Computed values

* gaseous InMe2(CF3)⁺, doublet, cation of: dimethyl(trifluoromethyl)indium: ωB97X-D3(BJ) zero-point energy 2.326 eV
* gaseous YF3⁻, doublet, anion of: yttrium trifluoride: ωB97X-D3(BJ) zero-point energy 0.120 eV
* gaseous ScCl2I, name: dichloroiodoscandium: ωB97X-D3(BJ) zero-point energy 0.088 eV
* gaseous AlMe(OSiH3)⁻, singlet, anion of: methyl(siloxo)aluminium: ωB97X-D3(BJ) zero-point energy 1.723 eV